{"compound": "amorphous AlN", "system": "reaction Al-N + CH3OH → Al-OCH3 + H-N of one molecule with one Al-N bond, at one 1.87 Å bond picked as typical, with the attacked Al bonded to 4 N, and the leaving N to 3 Al at angles of 110° and 114° to the bond, before the molecule comes", "method": "r²SCAN+rVV10", "remark": "a learned potential made the glass", "QTAIM charge of the attacked Al center [e]": 2.41, "q_Bader(leaving N) [e]": -2.34}
{"compound": "a-Al₃O₃N", "system": "reaction Al-O + HBr → Al-Br + H-O of one molecule with one Al-O bond, at one 1.93 Å Al–O bond chosen for a low-energy product, with the attacked Al bonded to 5 O and the leaving O bonded to 3 Al at 113° and 124° to the bond, in the product", "method": "r²SCAN+rVV10", "remark": "a learned potential made the glass; other bonds change too; the molecule falls apart with no barrier", "QTAIM charge of the attacked Al center [e]": 2.49, "q_Bader(leaving O) [e]": -1.50, "net Bader charge on the reacting molecule's Br [e]": -0.80, "transferred-H Bader charge [e]": 0.63}
{"compound": "a-LaAlO₃", "system": "reaction Al-O + H2O → Al-OH + H-O of one molecule with one Al-O bond, activated complex, typical bond of 1.78 Å, Al bonded to 4 O, leaving O to 2 Al and 1 La at 114° and 122° to it", "method": "r²SCAN+rVV10", "remark": "a learned potential made the glass", "QTAIM charge of the attacked Al center [e]": 2.47, "q_Bader(leaving O) [e]": -1.54, "net Bader charge on the reacting molecule's O [e]": -1.42, "transferred-H Bader charge [e]": 0.62}